DFT results

| Crystal | Case | Method | Remark | q_B(reacting Cu, TS) from Bader charge analysis [e] | q_B(reacting Ru, TS) from Bader charge analysis [e] | q_B(reacting O, TS) from Bader charge analysis [e] |
|---|---|---|---|---|---|---|
| bare Cu(111) surface | reaction RuO4 → RuO3* + O* at a full inhibitor layer of acetic acid (bound by AcOH → C2H3O2* + ½ H2; 6.7 per nm²), less one molecule per cell,, 1.48 nm² cell | r²SCAN+rVV10 | the inhibitors move aside, over an unknown barrier | 0.33 | 1.55 | -1.02 |